## chromium titanium nitride (CrTiN<sub>2</sub>) (space group P4/mmm), +3.6% strain along [001], no Poisson relaxation
r²SCAN results
calculated band gap: 0.0 eV

## TaWTe4 (space group P-6m2)
PBEsol results
calculated band gap: 0.0 eV